According to optB88-vdW//rev-vdW-DF2, the reaction HCHO* → HCO* + H* on Mo(110) (remark: the same calculation in rev-vdW-DF2 missed its lab check) has an E_TS − E_IS, with the adsorbed reactant as initial state of 0.43 eV and an E_a,app (from the gas-phase reactant) of -1.90 eV.